Compound & Method & Remark & Result \\
\hline
crystalline VC gate electrode on a-HfO$_{2}$, with 2 interfacial O atoms per nm² & r2SCAN with HSE06 band edges & a learned potential made the glass; doubtful & hole Schottky barrier 2.761 eV \\
amorphous Al0.7Sc0.3O1.29N0.14 on GaN & r2SCAN with hybrid band edges & a learned potential made the glass & ΔE$_{v}$ (barrier for holes from the semiconductor into the insulator) 0.792 eV \\
crystalline Zr$_{3}$Pb gate electrode on a-Al$_{2}$O$_{3}$, with 2 interfacial O atoms per nm² & r2SCAN with HSE06 band edges & a learned potential made the glass; doubtful & hole Schottky barrier 4.804 eV \\
monolayer BiOCl contacted by Ga(010) & r2SCAN+rVV10 with HSE06 band edges & this method failed a lab check: a barrier's change between two contacts, against spectra & hole Schottky barrier 3.759 eV \\
crystalline Ta$_{3}$Ni gate electrode on a-Al$_{2}$O$_{3}$, with 4.5 interfacial O atoms per nm² & r2SCAN with HSE06 band edges & a learned potential made the glass; doubtful & hole Schottky barrier 4.136 eV \\
amorphous Ge1O1.71N0.19 on GaN & r2SCAN with hybrid band edges & a learned potential made the glass & ΔE$_{v}$ (barrier for holes from the semiconductor into the insulator) 1.952 eV \\
Rh gate electrode on a-HfO$_{2}$ & r2SCAN with HSE06 band edges & a learned potential made the glass; doubtful & hole Schottky barrier 3.195 eV \\
Cu$_{3}$Al gate electrode on a-HfO$_{2}$ & r2SCAN with HSE06 band edges & a learned potential made the glass; doubtful & hole Schottky barrier 4.014 eV \\
monolayer PbI2 on TiC(100) & r2SCAN+rVV10 with HSE06 band edges & this method failed a lab check: a barrier's change between two contacts, against spectra & hole Schottky barrier 2.262 eV \\
a-Al$_{0.7}$Ti$_{0.3}$ON$_{0.43}$/GaN stack & r2SCAN with hybrid band edges & a learned potential made the glass & ΔE$_{v}$ (barrier for holes from the semiconductor into the insulator) 0.13 eV \\
crystalline V$_{3}$Ir gate electrode on a-ZrO$_{2}$, with 2 interfacial O atoms per nm² & r2SCAN with HSE06 band edges & a learned potential made the glass; doubtful & hole Schottky barrier 3.909 eV \\
MgW gate electrode on a-SiO$_{2}$ & r2SCAN with HSE06 band edges & a learned potential made the glass; doubtful & hole Schottky barrier 5.904 eV \\